| formula | symmetry | case | functional | remark | result | observed |
|---|---|---|---|---|---|---|
| InSnSb | P3m1 | -1.5% uniaxial strain along [0001] | rev-vdW-DF2 | - | density of electronic states g(E) within roughly 0.2 eV on either side of the Fermi level 0.403 states/eV per atom; elastic strain energy 0.488 meV atom⁻¹; tension-positive uniaxial stress -0.391 GPa | - |
| Ti₂AlN MAX phase | - | -1% biaxial strain in the (0001) plane | LDA | - | density of electronic states g(E) within roughly 0.2 eV on either side of the Fermi level 0.461 states/eV per atom | - |
| InGa₂AlAs₄ | I4̄2m | - | TM | - | calculated electronic band gap 0.92 eV | - |
| BiTaO4 | Pnc2 | - | r2SCAN+D3(BJ)-ATM | - | calculated electronic band gap 3.71 eV | BiTaO4 (phase not stated): band gap = 2.7 eV |
| C16 Zr₂Ni | - | +0.75% uniaxial strain along [110] | AM05 | - | density of electronic states g(E) within roughly 0.2 eV on either side of the Fermi level 1.061 states/eV per atom | - |
| Ba₄O₃F₂ | C2/m | - | r2SCAN | - | atomic volume 23.4 Å3/atom | - |
| HfTi₄S₄Se₆ | P3m1 | - | optB88-vdW | doubtful: it includes the strain energy of another functional's geometry | formation energy from the elements -1.36 eV atom⁻¹ | - |
| SrTe₃ | P4/mbm | - | PBEsol | - | bulk modulus K 39 GPa | - |
| CaTi₂Ir₂ | I4/mmm | at 2.5 GPa | SevenNet-l3i5 (machine-learned potential) | without LO-TO splitting | highest Γ-point phonon frequency 257 cm⁻¹ | - |
| BaAuZn2 | R-3m | - | r2SCAN | - | calculated density 7.707 g/cc; nearest-neighbor distance averaged over all atoms 2.809 Å; lattice parameter a 4.484 Å; lattice parameter c 17.27 Å; mean Au-site bond distance (CN = 6) 2.630 Å | - |
| MgScRhSn | F4̄3m | - | HSE06 | - | calculated electronic band gap 0.00 eV | - |
| B₃N₂P | I4̄m2 | +0.75% biaxial strain in the (110) plane | DD-r2SCANH | - | calculated electronic band gap 2.30 eV | - |
| Ba3Br2Cl4 | Amm2 | - | LDA | - | average ε_∞ 3.443; long-wavelength index of refraction (isotropic average) 1.856 | - |
| Sc₂RuNi | Fm3̄m | - | vdW-DF-C09 | - | bulk modulus K 146 GPa | - |
| HgGa₄P₄Se | R3m | +0.75% biaxial strain in the (0001) plane | r2SCAN | - | atomic volume 21.9 Å3/atom | - |
| Ge₇Si | R3m | - | PBEsol | - | formation energy from the elements 0.01 eV atom⁻¹ | - |
| Pb₅Si₃ | Pm | - | PBEsol | - | formation energy from the elements 0.47 eV atom⁻¹ | - |
| SnCdSeTe | P4mm | - | LDA | - | bulk modulus K 58 GPa | - |
| Ge3Si6C | Cm | +3% uniaxial strain along [001], other dimensions held | r2SCAN | - | nearest-neighbor distance averaged over all atoms 2.239 Å; min. C–1NN distance 2.033 Å; maximum distance from C to its first-shell neighbors 2.183 Å | - |
| GaHI | Immm | - | PBEsol | - | atomic volume 28.6 Å3/atom | - |
| RbAuC₂ | P4/mmm | - | TM | - | calculated E_g (direct) 2.054 eV | - |
| Lu₂PdAg | P4/mmm | +1.5% uniaxial strain along [110] | r2SCAN | doubtful | density of electronic states g(E) within roughly 0.2 eV on either side of the Fermi level 0.535 states/eV per atom; average electron speed at the Fermi level 6.992 10⁵ m/s | - |
| NbZnCu₄ | F4̄3m | - | PBEsol | - | bulk modulus K 168 GPa | - |
| La₃Y₃Li₃Mg₂Al | Imm2 | on the lattice of La3Y3Zn3Mg2Al | MACE-MPA-0 (machine-learned potential) | without LO-TO splitting | highest Γ-point phonon frequency 272 cm⁻¹ | - |